Calculated properties

At the r²SCAN level, monoclinic O6 Sn1 V2 (space group #12) shows a ρ of 4.07 g/cm3 and an E_coh per atom of 5.53 eV atom⁻¹.
According to r²SCAN, orthorhombic Ge2 Pt5 Sr1 (space group #71) has a bulk elastic modulus of 159 GPa.